DFT results

A neutral N interstitial in La2Ag2SiSn (P3m1) (24-atom cell) was studied in TM, where its DOS within ~0.4 eV of E_F equals 0.356 states/eV per atom.